With r²SCAN, we obtain for the (301) surface of Nb2CuSi2 (P4/mbm) a surface energy of 1.88 J m-2.
With r2SCAN+rVV10, we obtain for NaSb3O4Cl2 (Amm2) a shear elastic modulus of 32 GPa and an elastic modulus (E) of 81 GPa.
Calculations on Ba2Mg3Si4 (C2/m) with r²SCAN yield a B0 of 53 GPa.
Calculations on the (111) facet of monoclinic CaTm2Te4 (P2/m) with r²SCAN yield a surface energy of 0.36 J m-2.
With r²SCAN, we obtain for the (30-1) surface of La5Ni2Cu5 (C2/m) (no spin) a workfunction of 2.89 eV.
Calculations on cubic Lu2MgTe4 (Fd-3m) with HSE06 yield a computed band gap of 1.39 eV.
Calculations on tetragonal MgCdZn2Se4 (I-42m) with r²SCAN yield a formation energy per atom of -0.97 eV/atom.
With r2SCAN+U+rVV10, we obtain for hexagonal FeN3O3Cl (P6_3mc) a net magnetization of 0.00 μB/atom.
With HSE06, we obtain for orthorhombic sodium gallium hydride (Cmcm) a computed band gap of 5.93 eV.
With r2SCANh, we obtain for β-lithium arsenate a net magnetization of 0.00 μB/atom.
Calculations on tetragonal Nd2Mn3FeSi4 (P-4m2) with r²SCAN yield a formation energy per atom of -0.60 eV/atom.
With r²SCAN, we obtain for the (101) facet of monoclinic Y4ZrN5 (C2/m) a workfunction of 1.85 eV.